Compound; Space group; Case; Method; DFT-LDA atomic volume [Å³/atom]; Energy of formation ΔEf (DFT-LDA) [eV per atom]
Y2CoSn6; No. 65; compare: mixture; LDA; 22.65; -0.521